{"formula": "Sc2In2N", "sg": "R-3m", "xc": "LDA", "remark": "doubtful: it includes the strain energy of another functional's geometry", "formation energy [eV per atom]": -1.24}
{"formula": "Rb2NaP", "sg": "P63/mmc", "xc": "vdW-DF3-opt2", "formation energy [eV per atom]": -0.29}
{"formula": "Cd4MgS4Te", "sg": "I-4m2", "xc": "PBEsol", "formation energy [eV per atom]": -0.72}
{"formula": "Ti2Mo2Ru", "sg": "I4/mmm", "xc": "rSCAN", "remark": "doubtful: it includes the strain energy of another functional's geometry", "formation energy [eV per atom]": -0.46}
{"formula": "bismuth oxysulfide (Bi2O2S)", "sg": "P-3m1", "xc": "LDA", "remark": "doubtful: it includes the strain energy of another functional's geometry", "formation energy [eV per atom]": -1.17}
{"formula": "TaZr3CN3", "sg": "Pmm2", "xc": "r2SCAN", "formation energy [eV per atom]": -1.57}
{"formula": "YZnAsO", "sg": "R-3m", "xc": "PBEsol", "formation energy [eV per atom]": -1.85}
{"formula": "LaZnGe3", "sg": "I-4m2", "xc": "MACE-MPA-0 (machine-learned potential)", "remark": "doubtful: it relaxed to a cell whose proportions differ from the given one's by over 8%", "formation energy [eV per atom]": -0.30}
{"formula": "MgZn2SSe2", "sg": "Cmc21", "xc": "vdW-DF2", "formation energy [eV per atom]": -1.11}
{"formula": "In3Al3N2As4", "sg": "P3m1", "xc": "PBEsol", "formation energy [eV per atom]": -0.10}
{"formula": "Hf2InN", "sg": "R-3m", "xc": "HSE06", "formation energy [eV per atom]": -1.03}
{"formula": "double perovskite strontium aluminum tantalate", "sg": "Fm-3m", "xc": "r2SCAN", "formation energy [eV per atom]": -3.37}
{"formula": "AgCa2GaTe4", "sg": "I-42m", "xc": "HSE06", "formation energy [eV per atom]": -0.94}
{"formula": "Sr3ZnN", "sg": "Pm-3m", "xc": "SevenNet-0 (machine-learned potential)", "formation energy [eV per atom]": -0.41}
{"formula": "Ti3Ru4Al", "sg": "R-3m", "xc": "rev-vdW-DF2", "remark": "doubtful: it includes the strain energy of another functional's geometry", "formation energy [eV per atom]": -0.78}
{"formula": "LiYPtPb", "sg": "F-43m", "xc": "vdW-DF-cx", "formation energy [eV per atom]": -0.74}